First-principles data

rev-vdW-DF2 gives the overall reaction HfF₄(g) + 3 SiH₃N(CH₃)₂(g) = HfSi(s) + 3 CH₃NCH₂(g) + 2 SiF₂(g) + 6 H₂(g) (remark: this method missed its lab check, putting depositions too far uphill) a reaction energy (electronic) of 6.83 eV, a Gibbs free energy of reaction at 200 °C and 1 bar partial pressure of each gas of 1.82 eV, a Gibbs free energy of reaction at 300 °C and 1 bar partial pressure of each gas of 0.94 eV and a Gibbs free energy of reaction at 400 °C and 1 bar partial pressure of each gas of 0.05 eV.